We ran HSE06 ΔSCF on r²SCAN geometries on an Ag dopant on a Zn site (Ag_Zn) in zinc-blende ZnSe (F4̄3m) (charge -1, atom: Se with 3 Zn at 2.40 Å and 1 Ag at 2.59 Å, 2.6 Å from the defect) (remark: such values missed their lab check, which had only other elements) and found that its Se 3d binding energy shift with respect to the pristine bulk is -0.75 eV.